Simulation summary

[hybrid DFT (HSE06)] AgZn5 in P-62m: formation enthalpy = -0.05 eV per atom
[DFT (r2SCAN)] Ag3GaTe4 in I-42m: formation enthalpy = -0.15 eV per atom
[TASK] In2ZrCl6 in P-31m: calculated direct gap E_g,dir = 2.884 eV
[DFT (PBEsol)] HfTa3Nb3C7 in R3m: average volume per atom = 11.1 Å^3/atom